DFT results

Zr3Pt2NiGe3 [#156] by DFT-r2SCAN -> volume 18.7 Å³ per atom
Mn2PdNiSb2 [#160], biaxially strained by -1% in the (0001) plane by DFT (LDA) -> net magnetic moment 1.33 μB per atom